| formula | symmetry | functional | remark | result |
|---|---|---|---|---|
| ordered Hg0.125Zn0.875S | P3m1 | DFT-r2SCAN | doubtful | lattice thermal conductivity along the c axis at 300 K 1.829 W/(m K) |
| Sr2SiGeO6 | Fm-3m | MACE-MPA-0 (machine-learned potential) | - | volume 10.7 Å³/atom |
| CaZn4SeTe4 | Imm2 | DFT-r2SCAN | - | lowest optical phonon at the zone centre (negative if imaginary) 19.36 cm⁻¹; mean electronic relative permittivity 6.765; long-wavelength refractive index (mean over directions) 2.601 |
| Sc2AlIn3Se6 (scandium aluminum indium selenide) | Cm | DFT-PBEsol | - | transverse speed of sound in a polycrystal 2.141 km/s; elastic Debye temperature 246.6 K |